ordered Mg$_{0.75}$Zn$_{0.25}$Au (P4/mmm), (110) facet, 4.6-Å-thick slab by r²SCAN → density of states within about 0.2 eV of the Fermi energy 0.381 states/eV per atom
Ca2RuIr3Si4 (P-4m2) by r²SCAN → lattice constant a 4.156 Å, c 9.703 Å
CoPd$_{3}$ (R-3m), (11-20) facet, 6.7-Å-thick slab by GGA-PBEsol → density of states within about 0.2 eV of the Fermi energy 1.165 states/eV per atom, degree of spin polarisation around E$_{F}$ -45.26 %, max. atomic spin moment m$_{s}$ 2.083 Bohr magnetons
TaMoCuAl$_{8}$ (Cm), neutral missing Al atom (VAl) (next to 8 Al, 2 Cu and 2 Ta), 33-atom supercell by r²SCAN → average outward relaxation of the first-neighbor shell around the defect -0.035 Å, maximum host-atom displacement 0.559 Å
LaPtSbO$_{6}$ (P312), (11-20) facet, 7.9-Å-thick slab by r2SCAN+rVV10 → electron affinity (EA) 5.04 eV
CrCoNiPt (Pmmm) by GGA-PBEsol (remark: doubtful) → net spin moment 0.29 μB per atom
Zr$_{3}$S$_{5}$Te, Sb replacing S (SbS) (site 1 of 2) in a sheet, 1 out of 20 by r²SCAN → workfunction 5.93 eV
MgRuO4 (P21/c) by SevenNet-l3i5 (machine-learned potential) → frequency of the lowest Γ-point optical mode (negative values denote imaginary frequencies) -83.42 1/cm